First-principles data

When Cu5AgSi in P4/mmm is calculated with r2SCAN meta-GGA, the average volume per atom is 13.3 Å3/atom. When CuInSe2 (copper indium diselenide) in #156 is calculated with HSE06 hybrid DFT, the computed bandgap is 0.00 eV. Experimentally, CuInSe2 (chalcopyrite, I-42d) has a band gap of 1.0 eV (direct). We ran DD-RSH-CAM on ScGa4AlP6 in #156 and found that its computed bandgap is 1.84 eV. When Au5Si in #189 is calculated with HSE06 hybrid DFT, the average volume per atom is 17.1 Å3/atom. When smithsonite (zinc carbonate) in #167 (-3% biaxial strain in the (11-20) plane, other dimensions held) is calculated with r2SCAN meta-GGA, the computed Eg^dir is 5.344 eV. When rhombohedral BiAlO3 (+2.4% biaxial strain in the (11-20) plane) is calculated with TM, the average volume per atom is 11.4 Å3/atom. We ran PET-OMat-S (machine-learned potential) on ScAlB4 in #191 (1 + 1 superlattice) and found that its incompressibility is 191 GPa. When TaNi4Cu in #216 is calculated with MACE-MPA-0 (machine-learned potential), the incompressibility is 225 GPa. When A-type lanthanum oxide (+1.5% uniaxial strain along [1-100]) is calculated with WC, the energy difference ΔE with respect to the unstrained lattice is 1.211 meV atom⁻¹ and the σ (uniaxial, tension positive) is 1.536 GPa. When ZrNiSn (zirconium nickel tin) in #186 is calculated with GGA-PBEsol, the softest optical mode frequency at q = 0 (negative if unstable) is 114.1 cm^-1. When La2RuZn3 in #166 is calculated with SevenNet-0 (machine-learned potential) (remark: doubtful: it relaxed to a cell whose proportions differ from the given one's by over 8%; without LO-TO splitting), the highest optical phonon frequency at Γ is 192 cm^-1. We ran HSE06 hybrid DFT on NaAu (sodium auride) in #225 and found that its density ρ is 6.631 g cm⁻³, its nearest-neighbor distance averaged over all atoms is 3.020 Å, its cell parameter a is 6.040 Å and its mean Na-site bond distance (CN = 6) is 3.020 Å. We ran HISS+SOC on Ti3S4Se2 in #156 (on the lattice of Hf3S4Se2) and found that its computed Eg^dir is 0.986 eV. When ordered LiGa0.5Al0.5Se2 in #121 is calculated with HSE06 hybrid DFT, the average volume per atom is 23.0 Å3/atom. When Ag3VS3Se in #160 is calculated with r2SCAN meta-GGA, the softest optical mode frequency at q = 0 (negative if unstable) is 35.74 cm^-1, the lattice thermal conductivity (κxx + κyy + κzz)/3 at room temperature is 1.715 W m-1 K-1, the lattice thermal conductivity perpendicular to the c axis at room temperature is 1.706 W m-1 K-1, the lattice thermal conductivity κL along c at room temperature is 1.733 W m-1 K-1 and the directionally averaged lattice thermal conductivity at room temperature without isotope scattering is 1.716 W m-1 K-1. When InCu in #194 (at 10 GPa) is calculated with r2SCAN meta-GGA, the (V − V0)/V0 is -9.029 %.